Calculated properties

With r2SCAN+rVV10, we obtain for the etch step (*O)3SiCl + HF(g) → (*O)2SiClF + *OH (HF breaking the Si-O back bond) on amorphous SiO2 with 4.1 OH per nm² (at the Si that starts bonded to O at 1.61, O at 1.63, O at 1.64 and Cl at 2.01 Å, whose 1.64 Å bond breaks, 1.45 nm² cell) (remark: one patch of a glass that a learned potential made; one site of one small amorphous model; the surface is metastable, as it has a lower form) a Si-F distance at the transition state (a bond that the reaction forms) of 2.00 Å, a O-H distance at the transition state (a bond that the reaction forms) of 1.16 Å, a F-H distance at the transition state (a bond that the reaction breaks) of 1.19 Å, a Si-O distance at the transition state (a bond that the reaction breaks) of 1.78 Å and a lower bound on the transition state's imaginary frequency of 591 cm-1.
With r2SCAN+rVV10, we obtain for the etch step (*Si)SiF3 + HF(g) → *SiH + SiF4(g) (HF breaking the last Si-Si back bond; once the site has reacted with 2 HF) on Si(100)-(2×1):H with one H on each dimer atom (simulation cell with a 1.18 nm² cross-section parallel to the surface) a Si-F distance at the transition state (a bond that the reaction forms) of 1.92 Å, a Si-H distance at the transition state (a bond that the reaction forms) of 1.83 Å, a F-H distance at the transition state (a bond that the reaction breaks) of 1.18 Å, a Si-Si distance at the transition state (a bond that the reaction breaks) of 2.62 Å and a lower bound on the transition state's imaginary frequency of 986 cm-1.